Task: estimate the r2SCAN+rVV10 result for Bi₂ZnBa₂ in Ibam.
Answer: net spin moment 0.00 μ_B/atom

Q: What does r2SCAN+rVV10 give for ZrNBr in R3̄m?
A: The net spin moment is 0.00 μ_B/atom.

Q: What does r²SCAN give for TaCaSbO₆ in P312?
A: The net spin moment is 0.00 μ_B/atom.

Q: What does PBEsol give for ZnBa₂F₆ in Cmce?
A: The net spin moment is 0.00 μ_B/atom.

Q: What does PBE give for L12 Ir₃Pa?
A: The net spin moment is 0.00 μ_B/atom.

Task: estimate the r²SCAN result for In₃La₄Te in Pm3̄m.
Answer: net spin moment 0.12 μ_B/atom

Task: estimate the r²SCAN result for Ni₄Mn₃Sb₃ in P3m1.
Answer: net spin moment 1.26 μ_B/atom

Task: estimate the r²SCAN result for RuBe2Si in F-43m.
Answer: net spin moment 0.00 μ_B/atom